First-principles data

[PBEsol] α-TeO2: lattice constant a = 4.821 angstrom, lattice constant c = 7.446 angstrom [experiment: a = 4.812, c = 7.616 Å (α (paratellurite), Guinier X-ray powder diffraction)]